Computed values

| formula | case | functional | remark | result |
|---|---|---|---|---|
| amorphous Al2O3 with 7.2 OH per nm² | reaction [C2H3O2]* + AlMe2(OiPr) → Me* + [C2H3O2]AlMe(OiPr)* (AlMe2(OiPr) = isopropoxodimethylaluminium) at a full inhibitor layer of acetic acid (bound by AcOH + OH* → C2H3O2* + H2O; 5.4 per nm²), 1.11 nm² cell, gas at 10 Pa | transition-state theory on HSE06-D3(BJ)//r2SCAN+rVV10 | not checked against measurements; one patch of a glass that a learned potential made; the reference layer relaxed to a lower form; the slab has a lower form; with estimated vibrations | log10 of the rate constant of the reaction from the adsorbed state in s⁻¹ (250 °C) -9.0 |
| Si(100)-(2×1):H with one H per dimer atom | reaction Mo(MeCp)(CO)2(NO) → Mo(CO)2(NO)* + MeCp* (opening one of the surface's Si-Si bonds; Mo(MeCp)(CO)2(NO) = dicarbonyl(methylcyclopentadienyl)(nitrosyl)molybdenum), 1.18 nm² surface unit cell, gas-phase pressure of 10 Pa | transition-state theory on rev-vdW-DF2//r2SCAN+rVV10 | this method missed its lab check on sticking probabilities; a lower path may exist; with estimated vibrations | log10 of the rate constant of the reaction from the adsorbed state in s⁻¹ (250 °C) -13.7 |
| OH-terminated amorphous SiO2 (4.1 OH nm⁻²) | reaction MoOF4 → MoOF3* + F* at a full inhibitor layer of acetic acid (bound by AcOH + OH* → C2H3O2* + H2O; 3.4 per nm²), 1.45 nm² surface unit cell, gas-phase pressure of 10 Pa | transition-state theory on ωB97M-V//r2SCAN+rVV10 | not checked against measurements; one patch of a glass that a learned potential made; the slab has a lower form; with estimated vibrations | log10 of the rate constant of the reaction from the adsorbed state in s⁻¹ (400 °C) 0.7 |
| clean TiN (100) facet | reaction [C6H6N]* + Hf(NMe2)4 → NMe2* + [C6H6N]Hf(NMe2)3 (Hf(NMe2)4 = tetrakis(dimethylamido)hafnium) at a full inhibitor layer of aniline (bound by aniline → C6H6N* + ½ H2; 4.5 per nm²), 1.78 nm² surface unit cell, gas-phase pressure of 10 Pa | transition-state theory on optB88-vdW//r2SCAN+rVV10 | not checked against measurements; from a constrained structure, not a true saddle; its electronic state is in doubt; with estimated vibrations | log10 of the rate constant of the reaction from the adsorbed state in s⁻¹ (250 °C) -33.6 |
| pristine W(110) | reaction MoO2(acac)2 → MoO2(acac)* + acac* (MoO2(acac)2 = bis(acetylacetonato)dioxomolybdenum), 1.48 nm² surface unit cell, gas-phase pressure of 10 Pa | transition-state theory on rev-vdW-DF2//r2SCAN+rVV10 | this method missed its lab check on sticking probabilities; a higher saddle may lie on the way; other bonds change too; the adsorbed molecule has a nearly broken bond; with estimated vibrations | log10 of the rate constant of the reaction from the adsorbed state in s⁻¹ (250 °C) 7.4 |
| bare Co(0001) | reaction [C4H9S]* + Hf(NMe2)4 → NMe2* + [C4H9S]Hf(NMe2)3 (Hf(NMe2)4 = tetrakis(dimethylamido)hafnium) at a full inhibitor layer of butanethiol (bound by BuSH → C4H9S* + ½ H2; 6.1 per nm²), 1.47 nm² cell, gas at 10 Pa | transition-state theory on optB88-vdW//r2SCAN+rVV10 | not checked against measurements; a surface atom is drawn up, over an unknown barrier; an inhibitor lifts off the surface, over an unknown barrier; from a constrained structure, not a true saddle; with estimated vibrations | log10 of the rate constant of the reaction from the adsorbed state in s⁻¹ (250 °C) -32.8 |
| amorphous Si3N4 with 4.3 NH2 and 4.3 NH per nm² | reaction [C2F3O2]* + HfCp(NMe2)3 → NMe2* + [C2F3O2]Hf(C5H5)(NMe2)2 (HfCp(NMe2)3 = (cyclopentadienyl)tris(dimethylamido)hafnium) at a full inhibitor layer of CF3COOH (bound by CF3COOH + NH2* → C2O2F3* + NH3; 3.4 per nm²), 1.16 nm² cell, gas at 10 Pa | transition-state theory on rev-vdW-DF2//r2SCAN+rVV10 | not checked against measurements; a higher saddle may lie on the way; its edge-sharing tetrahedra may be unusually reactive; one patch of a glass that a learned potential made; the slab has a lower form; with estimated vibrations | log10 of the rate constant of the reaction from the adsorbed state in s⁻¹ (250 °C) -17.9 |
| pristine Cu(111) | reaction Mo(NtBu)2(NMe2)2 → Mo(NtBu)(NMe2)2* + NtBu* (Mo(NtBu)2(NMe2)2 = bis(tert-butylimido)bis(dimethylamido)molybdenum), 1.48 nm² surface unit cell, gas-phase pressure of 10 Pa | transition-state theory on rev-vdW-DF2//r2SCAN+rVV10 | this method missed its lab check on sticking probabilities; with estimated vibrations | log10 of the rate constant of the reaction from the adsorbed state in s⁻¹ (250 °C) 2.7 |
| pristine Ru(0001) | reaction [CHO2]* + Ru(tmm)(CO)3 → [CHO2]Ru(tmm)(CO)2* + CO (Ru(tmm)(CO)3 = tricarbonyl(trimethylenemethane)ruthenium) at a full inhibitor layer of HCOOH (bound by HCOOH → CHO2* + ½ H2; 7.6 per nm²), 1.57 nm² surface unit cell, gas-phase pressure of 10 Pa | transition-state theory on optB88-vdW//r2SCAN+rVV10 | not checked against measurements; an unconfirmed saddle; with estimated vibrations | log10 of the rate constant of the reaction from the adsorbed state in s⁻¹ (250 °C) -8.5 |
| Cu2O(100) with a bridging OH density of 5.6 nm⁻², as a model of the native oxide on Cu | reaction O-[C3H9Si]* + HfCl4 → O-HfCl3* + [C3H9Si]Cl at a full inhibitor layer of (dimethylamino)trimethylsilane (bound by SiMe3(NMe2) + H* → SiC3H9* + C2H7N; 2.8 per nm²), less one molecule per cell,, 1.43 nm² surface unit cell, gas-phase pressure of 10 Pa | transition-state theory on optB88-vdW//r2SCAN+rVV10 | not checked against measurements; with estimated vibrations | log10 of the rate constant of the reaction from the adsorbed state in s⁻¹ (250 °C) -8.6 |
| OH-terminated amorphous HfO2 (6.7 OH nm⁻²) | reaction HfCl4 → HfCl3* + Cl* at a full inhibitor layer of butanethiol (bound by BuSH + OH* → C4H9S* + H2O; 3.3 per nm²), less one molecule per cell,, 1.19 nm² surface unit cell, gas-phase pressure of 10 Pa | transition-state theory on ωB97M-V//r2SCAN+rVV10 | not checked against measurements; one patch of a glass that a learned potential made; with estimated vibrations | log10 of the rate constant of the reaction from the adsorbed state in s⁻¹ (250 °C) 4.7 |
| amorphous TiO2 with 4.1 OH per nm² | reaction O-H* + Ru(EtCp)2 → O-Ru(EtCp)* + EtCpH (Ru(EtCp)2 = bis(ethylcyclopentadienyl)ruthenium) at a full inhibitor layer of aniline (bound by aniline + OH* → C6H6N* + H2O; 2.7 per nm²), 1.46 nm² cell, gas at 10 Pa | transition-state theory on rev-vdW-DF2//r2SCAN+rVV10 | not checked against measurements; one patch of a glass that a learned potential made; with estimated vibrations | log10 of the rate constant of the reaction from the adsorbed state in s⁻¹ (250 °C) -12.0 |
| bare Pt(111) | reaction MoCl5 → MoCl5* (between the inhibitors) at a full inhibitor layer of trimethoxy(propyl)silane (bound by Si(nPr)(OMe)3 → SiC6H15O3* + ½ H2; 1.8 per nm²), 1.67 nm² cell, gas at 10 Pa | transition-state theory on optB88-vdW//r2SCAN+rVV10 | not checked against measurements; from a constrained structure, not a true saddle; the adsorbed precursor is ionized, so this holds only at about one per cell; the inhibitors move aside, over an unknown barrier; the top may be a constrained point on the way into the layer; with estimated vibrations | log10 of the rate constant of the reaction from the adsorbed state in s⁻¹ (400 °C) 8.4 |
| hydroxylated m-ZrO2(-111) with 4.5 bridging OH/nm² | reaction HfCp(OMe)3 → Hf(C5H5)(OMe)2* + OMe* (with one of the surface's OH pulled off it and onto the Hf; HfCp(OMe)3 = (cyclopentadienyl)trimethoxohafnium), 1.33 nm² surface unit cell, gas-phase pressure of 10 Pa | transition-state theory on ωB97M-V//r2SCAN+rVV10 | r2SCAN+rVV10 missed its lab check on sticking probabilities; includes a rearrangement of the surface; with estimated vibrations | log10 of the rate constant of the reaction from the adsorbed state in s⁻¹ (250 °C) 3.5 |